Relaxed structures from a DFT study of F on C's site at the Si core of the Frank partial of vacancy type in SiC (P63mc)

They can include metastable forms and reference structures, such as a clean host or a free molecule. Learned potentials proposed many of the starting structures, and made any amorphous part.

The defect in the perfect supercell (C383FSi384, charge +1), relaxed in r2SCAN:
768
Lattice="15.992 -20.1532 0 15.992 20.1532 0 0 0 12.3107" pbc="T T T"
C 17.761 -15.759 0.004
C 10.658 -13.225 0
C 15.991 -13.228 0
C 21.319 -13.24 0.003
Si 14.213 -12.592 0
Si 19.546 -12.603 0.001
C 8.886 -10.703 -0.001
C 14.217 -10.701 0
C 19.547 -10.708 0.001
Si 10.662 -10.077 0
Si 15.994 -10.077 0
Si 21.324 -10.082 0.001
C 10.667 -8.191 0
C 15.996 -8.191 0
C 21.326 -8.193 0
Si 12.444 -7.559 0
Si 17.773 -7.56 0
Si 23.102 -7.561 0
C 12.446 -5.665 0
C 17.773 -5.666 0
C 23.102 -5.665 0
Si 10.671 -5.043 -0.001
Si 15.997 -5.041 0
Si 21.325 -5.042 0
Si 26.655 -5.039 0
C 10.672 -3.154 -0.001
C 15.996 -3.152 0
C 21.324 -3.153 0
C 26.655 -3.148 0.001
Si 14.22 -2.521 0
Si 19.546 -2.521 0
Si 24.873 -2.52 0
C 14.217 -0.626 0
C 19.543 -0.626 0
C 24.864 -0.625 -0.001
Si 10.668 -0.003 0
Si 15.992 -0.002 0
Si 21.317 -0.002 0
C 5.325 1.869 0
C 10.662 1.885 0
C 15.99 1.887 0
C 21.317 1.887 0
Si 7.107 2.511 0.002
Si 12.439 2.518 0
Si 17.766 2.518 0
Si 23.091 2.519 0
C 7.103 4.405 0.001
C 12.437 4.413 0
C 17.767 4.413 0
C 23.095 4.413 0
Si 5.325 5.022 0.003
Si 10.661 5.036 0
Si 15.99 5.038 0
Si 21.318 5.037 0
Si 26.643 5.043 -0.001
C 10.662 6.926 0
C 15.991 6.927 0
C 21.321 6.925 0
Si 8.885 7.554 0
Si 14.215 7.558 0
Si 19.544 7.555 0
Si 24.873 7.557 0
C 8.887 9.45 0
C 19.548 9.45 -0.001
C 14.217 9.455 0
Si 10.664 10.076 0
Si 15.994 10.076 0
C 10.666 11.966 0
C 15.997 11.968 0.001
Si 12.442 12.599 0.001
Si 17.776 12.589 -0.001
C 12.444 14.498 0.002
C 17.783 14.486 0.001
Si 16.014 15.128 0.012
C 16.032 17.047 0.025
Si 14.228 17.641 0.001
Si 15.067 -17.601 1.539
C 15.092 -15.727 1.539
Si 13.313 -15.103 1.539
Si 18.651 -15.126 1.539
C 13.323 -13.222 1.539
C 18.655 -13.238 1.539
Si 11.545 -12.592 1.539
Si 16.881 -12.597 1.539
C 11.551 -10.7 1.539
C 16.882 -10.705 1.539
C 22.212 -10.708 1.539
Si 7.999 -10.082 1.539
Si 13.328 -10.076 1.539
Si 18.66 -10.081 1.539
C 8.004 -8.195 1.539
C 13.331 -8.19 1.539
C 18.661 -8.193 1.539
C 23.991 -8.191 1.539
Si 9.78 -7.562 1.539
Si 15.108 -7.559 1.539
Si 20.437 -7.561 1.539
Si 25.767 -7.559 1.539
C 9.785 -5.668 1.539
C 15.109 -5.665 1.539
C 20.438 -5.666 1.539
C 25.768 -5.662 1.539
Si 8.012 -5.049 1.539
Si 13.334 -5.041 1.539
Si 18.661 -5.041 1.539
Si 23.989 -5.041 1.539
C 2.777 -3.232 1.539
C 8.015 -3.16 1.539
C 13.333 -3.153 1.539
C 18.66 -3.153 1.539
C 23.989 -3.152 1.539
C 29.329 -3.131 1.539
Si 6.243 -2.536 1.539
Si 11.558 -2.522 1.539
Si 16.883 -2.521 1.539
Si 22.209 -2.521 1.539
Si 27.538 -2.517 1.539
C 6.233 -0.639 1.539
C 11.554 -0.627 1.539
C 16.88 -0.626 1.539
C 22.205 -0.626 1.539
C 27.517 -0.62 1.539
Si 2.73 -0.172 1.539
F 0.154 -0.148 1.539
Si 8.009 -0.009 1.539
Si 13.33 -0.002 1.539
Si 18.655 -0.002 1.539
Si 23.976 -0.001 1.539
Si 29.267 0.018 1.539
C 2.609 1.783 1.539
C 7.996 1.88 1.539
C 13.326 1.887 1.539
C 18.654 1.887 1.539
C 23.98 1.888 1.539
C 29.299 1.898 1.539
Si 4.419 2.471 1.539
Si 9.774 2.516 1.539
Si 15.103 2.519 1.539
Si 20.429 2.518 1.539
Si 25.752 2.523 1.539
C 4.424 4.379 1.539
C 9.771 4.411 1.539
C 15.102 4.414 1.539
C 20.431 4.413 1.539
C 25.759 4.415 1.539
Si 7.995 5.032 1.539
Si 13.326 5.038 1.539
Si 18.654 5.037 1.539
Si 23.981 5.038 1.539
C 7.995 6.921 1.539
C 13.327 6.927 1.539
C 18.656 6.926 1.539
C 23.986 6.925 1.539
Si 6.219 7.55 1.539
Si 11.551 7.557 1.539
Si 16.88 7.557 1.539
Si 22.209 7.554 1.539
C 22.213 9.448 1.539
C 11.553 9.454 1.539
C 16.882 9.453 1.539
Si 7.998 10.072 1.539
Si 13.329 10.078 1.539
Si 18.66 10.072 1.539
C 13.333 11.971 1.539
C 18.666 11.961 1.539
Si 15.11 12.601 1.539
Si 20.453 12.573 1.539
C 15.113 14.504 1.539
C 20.471 14.456 1.539
Si 13.333 15.121 1.539
Si 18.702 15.063 1.539
Si 17.064 17.614 1.538
C 15.951 -18.215 3.107
Si 17.76 -17.655 3.081
C 17.761 -15.759 3.074
Si 15.988 -15.111 3.08
C 10.658 -13.225 3.078
C 15.991 -13.228 3.078
C 21.319 -13.24 3.075
Si 14.213 -12.592 3.078
Si 19.546 -12.603 3.077
C 8.886 -10.703 3.078
C 14.217 -10.701 3.078
C 19.547 -10.708 3.077
Si 10.662 -10.077 3.078
Si 15.994 -10.077 3.078
Si 21.324 -10.082 3.077
C 10.667 -8.191 3.078
C 15.996 -8.191 3.078
C 21.326 -8.193 3.078
Si 7.119 -7.568 3.079
Si 12.444 -7.559 3.078
Si 17.773 -7.56 3.078
Si 23.102 -7.561 3.078
C 7.127 -5.675 3.08
C 12.446 -5.665 3.078
C 17.773 -5.666 3.078
C 23.102 -5.665 3.078
Si 5.355 -5.061 3.079
Si 10.671 -5.043 3.078
Si 15.997 -5.041 3.078
Si 21.325 -5.042 3.078
Si 26.655 -5.039 3.077
C 5.371 -3.173 3.085
C 10.672 -3.154 3.078
C 15.996 -3.152 3.078
C 21.324 -3.153 3.078
C 26.655 -3.148 3.077
Si 3.608 -2.562 3.094
Si 8.899 -2.526 3.079
Si 14.22 -2.521 3.078
Si 19.546 -2.521 3.078
Si 24.873 -2.52 3.078
C 3.6 -0.67 3.107
C 8.892 -0.63 3.079
C 14.217 -0.626 3.078
C 19.543 -0.626 3.078
C 24.864 -0.625 3.079
C 30.136 -0.611 3.107
Si 5.361 -0.017 3.085
Si 10.668 -0.003 3.078
Si 15.992 -0.002 3.078
Si 21.317 -0.002 3.078
Si 26.63 0.004 3.081
C 5.325 1.869 3.078
C 10.662 1.885 3.078
C 15.99 1.887 3.078
C 21.317 1.887 3.078
C 26.641 1.891 3.079
Si 7.107 2.512 3.075
Si 12.439 2.518 3.078
Si 17.766 2.518 3.078
Si 23.091 2.519 3.078
Si 28.409 2.531 3.084
C 7.103 4.405 3.076
C 12.437 4.413 3.078
C 17.767 4.413 3.078
C 23.095 4.413 3.078
C 28.423 4.421 3.079
Si 5.325 5.022 3.075
Si 10.661 5.036 3.077
Si 15.99 5.038 3.078
Si 21.317 5.037 3.078
Si 26.643 5.043 3.079
C 10.661 6.926 3.077
C 15.991 6.927 3.078
C 21.321 6.925 3.078
Si 8.885 7.554 3.077
Si 14.215 7.558 3.078
Si 19.544 7.555 3.078
Si 24.873 7.557 3.078
C 8.887 9.45 3.077
C 19.548 9.45 3.078
C 14.217 9.455 3.077
Si 10.664 10.076 3.077
Si 15.994 10.076 3.077
Si 21.327 10.068 3.08
C 10.666 11.966 3.077
C 15.997 11.968 3.076
C 21.333 11.953 3.082
Si 12.442 12.599 3.077
Si 17.776 12.589 3.079
C 12.444 14.498 3.076
C 17.783 14.486 3.076
Si 16.014 15.129 3.065
C 16.032 17.048 3.052
Si 14.228 17.641 3.076
Si 31.797 0.125 3.263
C 15.091 -15.716 4.625
Si 13.312 -15.1 4.62
Si 18.655 -15.123 4.614
C 13.322 -13.219 4.617
C 18.655 -13.235 4.615
Si 11.545 -12.59 4.617
Si 16.881 -12.595 4.617
C 11.551 -10.699 4.617
C 16.882 -10.703 4.616
C 22.212 -10.708 4.615
Si 7.998 -10.081 4.618
Si 13.328 -10.076 4.617
Si 18.66 -10.08 4.616
C 8.003 -8.194 4.619
C 13.331 -8.189 4.617
C 18.661 -8.192 4.616
C 23.991 -8.191 4.616
Si 9.78 -7.561 4.617
Si 15.108 -7.558 4.617
Si 20.438 -7.561 4.616
Si 25.768 -7.559 4.616
C 9.784 -5.667 4.618
C 15.11 -5.665 4.617
C 20.438 -5.666 4.617
C 25.769 -5.662 4.616
Si 8.01 -5.046 4.619
Si 13.334 -5.04 4.617
Si 18.661 -5.042 4.617
Si 23.989 -5.042 4.616
C 2.675 -3.154 4.618
C 8.014 -3.158 4.62
C 13.334 -3.152 4.617
C 18.66 -3.153 4.617
C 23.989 -3.152 4.617
C 29.33 -3.144 4.612
Si 6.244 -2.531 4.623
Si 11.559 -2.522 4.617
Si 16.883 -2.521 4.617
Si 22.209 -2.521 4.617
Si 27.54 -2.52 4.616
C 0.88 -0.61 4.582
C 6.236 -0.635 4.624
C 11.554 -0.627 4.617
C 16.88 -0.626 4.616
C 22.204 -0.626 4.617
C 27.51 -0.623 4.626
Si 2.681 -0.002 4.608
Si 8.009 -0.006 4.62
Si 13.33 -0.002 4.617
Si 18.655 -0.002 4.616
Si 23.976 -0.001 4.618
Si 29.26 0.01 4.65
C 2.661 1.879 4.616
C 7.995 1.883 4.616
C 13.326 1.887 4.617
C 18.654 1.887 4.616
C 23.979 1.888 4.617
C 29.298 1.899 4.627
Si 4.443 2.511 4.616
Si 9.774 2.517 4.616
Si 15.103 2.519 4.617
Si 20.428 2.518 4.616
Si 25.75 2.523 4.619
C 4.438 4.403 4.617
C 9.771 4.412 4.616
C 15.102 4.414 4.617
C 20.43 4.413 4.617
C 25.758 4.416 4.617
Si 7.995 5.033 4.615
Si 13.326 5.038 4.616
Si 18.654 5.037 4.617
Si 23.98 5.039 4.617
C 7.995 6.922 4.615
C 13.326 6.927 4.616
C 18.655 6.926 4.617
C 23.986 6.925 4.617
Si 6.219 7.55 4.615
Si 11.55 7.558 4.616
Si 16.879 7.558 4.617
Si 22.209 7.555 4.617
C 22.214 9.448 4.618
C 11.552 9.454 4.616
C 16.881 9.454 4.616
Si 7.998 10.072 4.616
Si 13.329 10.079 4.616
Si 18.66 10.073 4.617
C 13.333 11.972 4.615
C 18.662 11.963 4.617
Si 15.11 12.602 4.613
Si 20.441 12.588 4.617
C 15.116 14.507 4.608
C 20.444 14.485 4.616
Si 13.334 15.117 4.614
Si 18.667 15.105 4.618
Si 16.892 17.635 4.608
Si 15.071 -17.588 4.65
C 15.982 -18.256 6.159
Si 17.767 -17.632 6.157
C 17.763 -15.742 6.155
Si 15.989 -15.102 6.161
C 10.658 -13.224 6.156
C 15.992 -13.221 6.157
C 21.321 -13.233 6.155
Si 14.213 -12.59 6.156
Si 19.546 -12.6 6.154
C 8.886 -10.702 6.156
C 14.217 -10.699 6.156
C 19.547 -10.706 6.155
Si 10.663 -10.077 6.156
Si 15.995 -10.076 6.155
Si 21.325 -10.082 6.155
C 10.667 -8.19 6.156
C 15.996 -8.19 6.155
C 21.326 -8.193 6.155
Si 7.114 -7.562 6.156
Si 12.444 -7.558 6.156
Si 17.773 -7.56 6.155
Si 23.102 -7.561 6.155
C 7.116 -5.667 6.155
C 12.446 -5.665 6.156
C 17.774 -5.666 6.155
C 23.103 -5.666 6.155
Si 5.341 -5.045 6.156
Si 10.671 -5.041 6.156
Si 15.997 -5.041 6.155
Si 21.325 -5.042 6.155
Si 26.656 -5.041 6.155
C 5.34 -3.155 6.156
C 10.672 -3.153 6.157
C 15.997 -3.152 6.155
C 21.324 -3.153 6.155
C 26.656 -3.15 6.155
Si 3.565 -2.525 6.157
Si 8.898 -2.523 6.158
Si 14.221 -2.521 6.155
Si 19.546 -2.521 6.155
Si 24.873 -2.521 6.156
C 3.549 -0.629 6.153
C 8.893 -0.628 6.158
C 14.218 -0.626 6.155
C 19.542 -0.627 6.155
C 24.862 -0.625 6.159
C 30.198 -0.618 6.157
Si 5.337 -0.007 6.154
Si 10.668 -0.002 6.157
Si 15.993 -0.001 6.155
Si 21.315 -0.002 6.155
Si 26.629 0.003 6.163
Si 31.969 0.014 6.168
C 5.329 1.881 6.155
C 10.662 1.886 6.155
C 15.991 1.887 6.155
C 21.316 1.887 6.155
C 26.638 1.891 6.159
Si 7.109 2.515 6.155
Si 12.439 2.519 6.155
Si 17.766 2.519 6.155
Si 23.089 2.52 6.155
Si 28.407 2.532 6.163
C 7.106 4.409 6.155
C 12.437 4.414 6.155
C 17.766 4.414 6.155
C 23.094 4.414 6.155
C 28.42 4.422 6.158
Si 5.33 5.033 6.155
Si 10.661 5.037 6.155
Si 15.99 5.038 6.155
Si 21.317 5.037 6.155
Si 26.642 5.044 6.157
C 10.661 6.926 6.155
C 15.991 6.928 6.155
C 21.32 6.925 6.156
Si 8.884 7.555 6.155
Si 14.215 7.559 6.155
Si 19.544 7.556 6.155
Si 24.873 7.558 6.156
C 8.886 9.45 6.155
C 14.216 9.455 6.155
C 19.547 9.451 6.156
Si 10.663 10.075 6.155
Si 15.993 10.078 6.155
Si 21.325 10.072 6.156
C 10.665 11.966 6.155
C 15.995 11.97 6.154
C 21.328 11.961 6.156
Si 12.442 12.597 6.155
Si 17.774 12.593 6.156
C 12.445 14.495 6.154
C 17.775 14.49 6.156
Si 16.001 15.118 6.153
C 16.001 17.015 6.15
Si 14.217 17.635 6.155
Si 15.09 -17.621 7.694
C 15.096 -15.732 7.694
Si 13.318 -15.105 7.694
Si 18.657 -15.116 7.694
C 13.324 -13.222 7.694
C 18.656 -13.231 7.694
Si 11.546 -12.592 7.694
Si 16.882 -12.59 7.694
C 11.552 -10.7 7.694
C 16.883 -10.7 7.694
C 22.212 -10.706 7.694
Si 7.998 -10.079 7.694
Si 13.328 -10.075 7.694
Si 18.66 -10.079 7.694
C 8.001 -8.191 7.694
C 13.332 -8.189 7.694
C 18.661 -8.192 7.694
C 23.991 -8.191 7.694
Si 9.778 -7.559 7.694
Si 15.108 -7.558 7.694
Si 20.438 -7.561 7.694
Si 25.768 -7.559 7.694
C 9.78 -5.665 7.694
C 15.11 -5.665 7.694
C 20.438 -5.666 7.694
C 25.77 -5.663 7.694
Si 8.005 -5.043 7.694
Si 13.334 -5.04 7.694
Si 18.661 -5.042 7.694
Si 23.99 -5.042 7.694
C 2.672 -3.151 7.694
C 8.005 -3.154 7.694
C 13.334 -3.152 7.694
C 18.66 -3.153 7.694
C 23.989 -3.153 7.694
C 29.323 -3.145 7.694
Si 6.229 -2.525 7.694
Si 11.56 -2.521 7.694
Si 16.883 -2.521 7.694
Si 22.209 -2.522 7.694
Si 27.54 -2.519 7.694
C 0.889 -0.621 7.694
C 6.22 -0.63 7.694
C 11.556 -0.626 7.694
C 16.88 -0.626 7.694
C 22.202 -0.627 7.694
C 27.532 -0.622 7.694
Si 2.672 0.001 7.694
Si 8.002 -0.005 7.694
Si 13.331 -0.001 7.694
Si 18.654 -0.002 7.694
Si 23.972 -0.001 7.694
Si 29.303 0.008 7.694
C 2.661 1.886 7.694
C 7.995 1.884 7.694
C 13.326 1.888 7.694
C 18.654 1.887 7.694
C 23.977 1.888 7.694
C 29.307 1.896 7.694
Si 4.444 2.516 7.694
Si 9.774 2.517 7.694
Si 15.103 2.519 7.694
Si 20.428 2.518 7.694
Si 25.747 2.524 7.694
C 4.439 4.408 7.694
C 9.772 4.412 7.694
C 15.102 4.414 7.694
C 20.43 4.413 7.694
C 25.756 4.417 7.694
Si 7.996 5.034 7.694
Si 13.326 5.038 7.694
Si 18.653 5.037 7.694
Si 23.979 5.039 7.694
C 7.995 6.923 7.694
C 13.326 6.928 7.694
C 18.655 6.926 7.694
C 23.985 6.926 7.694
Si 6.219 7.553 7.694
Si 11.55 7.557 7.694
Si 16.879 7.558 7.694
Si 22.208 7.556 7.694
C 11.552 9.453 7.694
C 16.881 9.455 7.694
C 22.213 9.45 7.694
Si 7.998 10.073 7.694
Si 13.328 10.078 7.694
Si 18.659 10.074 7.694
C 13.331 11.969 7.694
C 18.661 11.964 7.694
Si 15.108 12.599 7.694
Si 20.44 12.591 7.694
C 15.111 14.499 7.694
C 20.441 14.488 7.694
Si 13.331 15.116 7.694
Si 18.666 15.11 7.694
Si 16.889 17.632 7.694
C 15.982 -18.256 9.23
Si 17.767 -17.632 9.232
C 17.763 -15.742 9.234
Si 15.989 -15.102 9.228
C 10.658 -13.224 9.233
C 15.992 -13.221 9.231
C 21.321 -13.233 9.234
Si 14.213 -12.59 9.232
Si 19.546 -12.6 9.234
C 8.886 -10.702 9.232
C 14.217 -10.699 9.233
C 19.547 -10.706 9.234
Si 10.663 -10.077 9.232
Si 15.995 -10.076 9.233
Si 21.325 -10.082 9.234
C 10.667 -8.19 9.232
C 15.996 -8.19 9.233
C 21.326 -8.193 9.233
Si 7.114 -7.562 9.233
Si 12.444 -7.558 9.233
Si 17.773 -7.56 9.233
Si 23.102 -7.561 9.233
C 7.116 -5.667 9.233
C 12.446 -5.665 9.233
C 17.774 -5.666 9.233
C 23.103 -5.666 9.233
Si 5.341 -5.046 9.232
Si 10.671 -5.041 9.232
Si 15.997 -5.041 9.233
Si 21.325 -5.042 9.233
Si 26.656 -5.041 9.233
C 5.34 -3.155 9.232
C 10.672 -3.153 9.232
C 15.997 -3.152 9.233
C 21.324 -3.153 9.233
C 26.656 -3.15 9.233
Si 3.565 -2.525 9.231
Si 8.898 -2.523 9.231
Si 14.221 -2.521 9.233
Si 19.546 -2.521 9.233
Si 24.873 -2.521 9.233
C 3.549 -0.629 9.235
C 8.893 -0.628 9.23
C 14.218 -0.626 9.233
C 19.542 -0.627 9.233
C 24.862 -0.625 9.23
C 30.198 -0.618 9.231
Si 5.337 -0.007 9.234
Si 10.668 -0.002 9.232
Si 15.993 -0.001 9.233
Si 21.315 -0.002 9.233
Si 26.629 0.003 9.225
Si 31.969 0.014 9.22
C 5.329 1.881 9.233
C 10.662 1.886 9.233
C 15.991 1.887 9.233
C 21.316 1.887 9.233
C 26.638 1.891 9.23
Si 7.109 2.515 9.233
Si 12.439 2.519 9.233
Si 17.766 2.519 9.233
Si 23.089 2.52 9.233
Si 28.407 2.532 9.226
C 7.105 4.409 9.233
C 12.437 4.414 9.233
C 17.766 4.414 9.233
C 23.094 4.414 9.233
C 28.42 4.422 9.231
Si 5.33 5.033 9.233
Si 10.661 5.037 9.233
Si 15.99 5.038 9.233
Si 21.317 5.037 9.233
Si 26.642 5.044 9.232
C 10.661 6.926 9.233
C 15.991 6.928 9.233
C 21.32 6.925 9.233
Si 8.884 7.555 9.233
Si 14.215 7.559 9.233
Si 19.544 7.556 9.233
Si 24.873 7.558 9.232
C 8.886 9.45 9.233
C 14.216 9.455 9.233
C 19.547 9.451 9.232
Si 10.663 10.075 9.233
Si 15.993 10.078 9.233
Si 21.325 10.072 9.232
C 10.665 11.966 9.233
C 15.995 11.97 9.234
C 21.328 11.961 9.232
Si 12.442 12.597 9.233
Si 17.774 12.593 9.232
C 12.445 14.495 9.234
C 17.775 14.49 9.232
Si 16.001 15.118 9.235
C 16.001 17.015 9.237
Si 14.217 17.635 9.232
Si 15.071 -17.589 10.739
Si 29.26 0.01 10.739
C 15.091 -15.716 10.763
Si 13.312 -15.1 10.768
Si 18.655 -15.123 10.774
C 13.322 -13.219 10.771
C 18.655 -13.235 10.774
Si 11.545 -12.59 10.771
Si 16.881 -12.595 10.772
C 11.551 -10.699 10.772
C 16.882 -10.703 10.772
C 22.212 -10.708 10.773
Si 7.998 -10.081 10.771
Si 13.328 -10.076 10.772
Si 18.66 -10.08 10.773
C 8.003 -8.194 10.77
C 13.331 -8.189 10.772
C 18.661 -8.192 10.772
C 23.991 -8.191 10.772
Si 9.78 -7.561 10.771
Si 15.108 -7.558 10.772
Si 20.438 -7.561 10.772
Si 25.768 -7.559 10.772
C 9.784 -5.667 10.77
C 15.11 -5.665 10.772
C 20.438 -5.666 10.772
C 25.769 -5.662 10.772
Si 8.01 -5.046 10.77
Si 13.334 -5.04 10.772
Si 18.661 -5.042 10.772
Si 23.989 -5.042 10.772
C 2.675 -3.154 10.77
C 8.014 -3.158 10.768
C 13.334 -3.152 10.771
C 18.66 -3.153 10.772
C 23.989 -3.152 10.772
C 29.33 -3.144 10.776
Si 6.244 -2.531 10.765
Si 11.559 -2.522 10.771
Si 16.883 -2.521 10.772
Si 22.209 -2.521 10.772
Si 27.54 -2.52 10.772
C 0.879 -0.61 10.807
C 6.236 -0.635 10.764
C 11.554 -0.627 10.771
C 16.88 -0.626 10.772
C 22.204 -0.626 10.772
C 27.51 -0.623 10.762
Si 2.681 -0.002 10.781
Si 8.009 -0.006 10.768
Si 13.33 -0.002 10.772
Si 18.655 -0.002 10.772
Si 23.976 -0.001 10.77
C 2.661 1.879 10.773
C 7.995 1.883 10.773
C 13.326 1.887 10.772
C 18.654 1.887 10.772
C 23.979 1.888 10.771
C 29.298 1.899 10.761
Si 4.443 2.511 10.772
Si 9.774 2.517 10.772
Si 15.103 2.519 10.772
Si 20.428 2.518 10.772
Si 25.75 2.523 10.77
C 4.438 4.403 10.772
C 9.771 4.412 10.772
C 15.102 4.414 10.772
C 20.43 4.413 10.772
C 25.758 4.416 10.771
Si 7.995 5.033 10.773
Si 13.326 5.038 10.772
Si 18.654 5.037 10.772
Si 23.98 5.039 10.772
C 7.995 6.921 10.773
C 13.326 6.927 10.772
C 18.655 6.926 10.772
C 23.986 6.925 10.771
Si 6.219 7.55 10.774
Si 11.55 7.557 10.772
Si 16.879 7.558 10.772
Si 22.209 7.555 10.771
C 22.214 9.448 10.77
C 11.552 9.454 10.772
C 16.881 9.454 10.772
Si 7.998 10.072 10.772
Si 13.329 10.079 10.772
Si 18.66 10.073 10.771
C 13.332 11.972 10.773
C 18.662 11.963 10.771
Si 15.111 12.602 10.775
Si 20.441 12.588 10.771
C 15.116 14.507 10.78
C 20.444 14.485 10.772
Si 13.334 15.117 10.774
Si 18.667 15.105 10.77
Si 16.891 17.635 10.78
Si 31.797 0.124 12.125
C 15.951 -18.216 12.281
Si 17.76 -17.656 12.308
Si 15.988 -15.111 12.309
Si 7.119 -7.568 12.309
C 7.127 -5.675 12.308
Si 5.355 -5.061 12.309
C 5.371 -3.174 12.303
Si 3.608 -2.563 12.294
Si 8.899 -2.526 12.309
C 3.6 -0.67 12.282
C 8.892 -0.63 12.309
C 30.136 -0.611 12.281
Si 5.36 -0.017 12.304
Si 26.63 0.004 12.307
C 26.641 1.891 12.309
Si 28.409 2.531 12.304
C 28.423 4.421 12.309
Si 21.327 10.068 12.308
C 21.333 11.953 12.306
